Simulation summary

Bi$_{2}$IrTi$_{6}$ (space group P-62m)
functional: r2SCAN meta-GGA
field gradient Vzz (Bi): 13.5 ×10²¹ V/m²
field gradient's asymmetry (Bi): 0.27
quadrupole coupling size (Bi): 137 MHz
highest NQR line (Bi): 22.8 MHz

In$_{6}$Sc$_{5}$Y (space group Immm)
functional: r2SCAN meta-GGA
field gradient Vzz (Y): 0.80 ×10²¹ V/m²
field gradient's asymmetry (Y): 0.20

ScVCo2Sb2 (space group Pmn21)
functional: r2SCAN meta-GGA
field gradient Vzz (Sc): 0.71 ×10²¹ V/m²
field gradient's asymmetry (Sc): 0.58
quadrupole coupling size (Sc): 3.80 MHz
highest NQR line (Sc): 0.786 MHz
field gradient Vzz (V): -1.41 ×10²¹ V/m²
field gradient's asymmetry (V): 0.01

Mn$_{2}$La$_{2}$BaO$_{7}$ (space group I4/mmm)
functional: r²SCAN+U
field gradient Vzz (Ba): 7.84 ×10²¹ V/m²
field gradient's asymmetry (Ba): 0.00
quadrupole coupling size (Ba): 44.7 MHz
highest NQR line (Ba): 22.4 MHz
field gradient Vzz (La): -15.7 ×10²¹ V/m²
field gradient's asymmetry (La): 0.00

SnAg$_{2}$Se$_{2}$ (space group C2/c)
functional: r²SCAN+rVV10
field gradient Vzz (Ag): 11.9 ×10²¹ V/m²
field gradient's asymmetry (Ag): 0.79
field gradient Vzz (Sn): -9.74 ×10²¹ V/m²
field gradient's asymmetry (Sn): 0.59

Ti6Ga2C (space group P-62m)
functional: r2SCAN meta-GGA
field gradient Vzz (Ga): 9.95 ×10²¹ V/m²
field gradient's asymmetry (Ga): 0.02
quadrupole coupling size (Ga): 41.1 MHz
highest NQR line (Ga): 20.6 MHz
field gradient Vzz (C): -1.57 ×10²¹ V/m²
field gradient's asymmetry (C): 0.01

C$_{2}$H$_{2}$O$_{4}$ (space group Pbca)
functional: r²SCAN+rVV10
field gradient Vzz (C): 3.64 ×10²¹ V/m²
field gradient's asymmetry (C): 0.60
field gradient Vzz (H): 2.73 ×10²¹ V/m²
field gradient's asymmetry (H): 0.08
quadrupole coupling size (H): 0.188 MHz
highest NQR line (H): 0.145 MHz

CeCsSeS (space group P-6m2)
functional: r²SCAN+rVV10
field gradient Vzz (Se): 0.88 ×10²¹ V/m²
field gradient's asymmetry (Se): 0.00
field gradient Vzz (S): 0.066 ×10²¹ V/m²
field gradient's asymmetry (S): 0.00
quadrupole coupling size (S): 0.111 MHz
highest NQR line (S): 0.056 MHz

Sr2Pt3CuSb4 (space group P-4m2)
functional: r2SCAN meta-GGA
field gradient Vzz (Sr): 1.44 ×10²¹ V/m²
field gradient's asymmetry (Sr): 0.89
quadrupole coupling size (Sr): 10.6 MHz
highest NQR line (Sr): 1.65 MHz
field gradient Vzz (Cu): -0.93 ×10²¹ V/m²
field gradient's asymmetry (Cu): 0.00

Fe$_{4}$SrAs$_{12}$ (space group Im-3)
functional: r2SCAN meta-GGA
field gradient Vzz (Sr): 0.48 ×10²¹ V/m²
field gradient's asymmetry (Sr): 0.98
quadrupole coupling size (Sr): 3.52 MHz
highest NQR line (Sr): 0.537 MHz
field gradient Vzz (Fe): -7.29 ×10²¹ V/m²
field gradient's asymmetry (Fe): 0.75

InRu$_{5}$Sc$_{6}$ (space group Immm)
functional: r2SCAN meta-GGA
field gradient Vzz (In): 4.61 ×10²¹ V/m²
field gradient's asymmetry (In): 0.12
quadrupole coupling size (In): 86.0 MHz
highest NQR line (In): 14.3 MHz

CeMgPa2O8 (space group I-4m2)
functional: r2SCAN meta-GGA
field gradient Vzz (O): -0.59 ×10²¹ V/m²
field gradient's asymmetry (O): 0.54
quadrupole coupling size (O): 0.365 MHz
highest NQR line (O): 0.104 MHz